Simulation summary

Compound & Symmetry & Case & Method & Theoretical energy gap [eV] \\
\hline
ZnHfH$_6$ & #166 & at p = 20 GPa & DFT (PBE) & 0.0 \\